Calculated properties

* n = 3 Ruddlesden–Popper O₁₀Sr₄Ti₃, +4.5% shear strain between [110] and [001]: r2SCAN calculated direct band gap 2.526 eV
* O₃PbZr (Amm2), +0.75% uniaxial strain along [001]: r²SCAN+SOC hole effective mass (harmonic mean over directions) 0.618 mₑ, E(ε) − E(0) 0.350 meV atom⁻¹, stress along the uniaxial loading direction (positive for tension) 1.020 GPa
* InBN2 (P3m1), on the lattice of GaBN2: QSGW calculated direct band gap 3.276 eV
* Al₄As₅Ga (I4̄): DD-r²SCANH calculated bandgap energy 2.25 eV
* Cd₂CuGaS₄ (I4̄2m): PBEsol atomic volume 21.4 Å³ per atom
* CdCu₂O₃ (Cmmm): MACE-MPA-0 (machine-learned potential) ΔEf -0.76 eV per atom
* V2CoAl (Immm): MS-PBEl density of states N(E) averaged over approximately EF ± 0.2 eV 0.571 states/eV per atom, mean magnitude of the group velocity on the Fermi surface 2.998 10⁵ m/s
* MnPd₆Ta (P4/mmm), at 10 GPa: r2SCAN net magnetic moment μ 0.58 μB per atom
* Al₄Pd₂Sc₃ (P6̄): r2SCAN atomic volume 17.8 Å³ per atom
* LaSc₂Si₄ (Immm), -1.5% biaxial strain in the (001) plane, other dimensions held: SG4 density of states N(E) averaged over approximately EF ± 0.2 eV 0.418 states/eV per atom, E(ε) − E(0) 7.198 meV atom⁻¹, half-trace of the in-plane stress tensor (compression negative) -4.098 GPa
* PbSn2Mg2Te5 (I4mm), +3% uniaxial strain along [110], other dimensions held: HSE06 calculated direct band gap 0.924 eV, E(ε) − E(0) 8.242 meV atom⁻¹, stress along the uniaxial loading direction (positive for tension) 2.720 GPa
* chalcopyrite CuAlSe2 (I-42d), +3% biaxial strain in the (100) plane, other dimensions held: GLLB-SC electron effective mass m* 0.15 mₑ
* HgSSeZn (P3m1), -4.5% biaxial strain in the (10-10) plane, other dimensions held: M11 calculated direct band gap 5.838 eV
* BiOF (R-3m), +1.5% shear strain between [1-100] and [0001]: r²SCAN+D3(BJ) E(ε) − E(0) 0.364 meV atom⁻¹, tangential stress 0.515 GPa
* Co₇Ni₅ (Pmm2): PBEsol maximum distance from Ni to its first-shell neighbors 2.471 angstrom
* MgLiCuSiSTe3 (P1): GW (G0W0 from r²SCAN) calculated direct band gap 2.107 eV, median of the energy distribution of optical transitions 5.702 eV
* CoPt4Ni3Si4 (Pm), +1.5% biaxial strain in the (001) plane: SevenNet-0 (machine-learned potential) E(ε) − E(0) 3.364 meV atom⁻¹, half-trace of the in-plane stress tensor (compression negative) 2.837 GPa
* 3R-CuInO₂, +1.12% shear strain between [0001] and [11-20]: HSE06 calculated bandgap energy 1.70 eV
* BaAl4O7 (C2/c), +2.4% uniaxial strain along [001]: HSE06 calculated direct band gap 5.552 eV, E(ε) − E(0) 4.046 meV atom⁻¹, stress along the uniaxial loading direction (positive for tension) 3.997 GPa
* MgO₁₀P₂V₂ (C2/m), +2% uniaxial strain along [010]: rev-vdW-DF2+U net magnetic moment μ 0.13 μB per atom
* La₄PTe₃ (Cmmm): PET-MAD-S 1.6 (machine-learned potential) bulk elastic modulus 57 GPa
* AsGeS₃ (C2/m): evGW0@r²SCAN calculated bandgap energy 2.45 eV
* CaIrO3-type Al2O3 (Cmcm): r2SCAN hole effective mass (harmonic mean over directions) 1.040 mₑ
* AuCsSe₃U (Cmcm): PBEsol atomic volume 28.7 Å³ per atom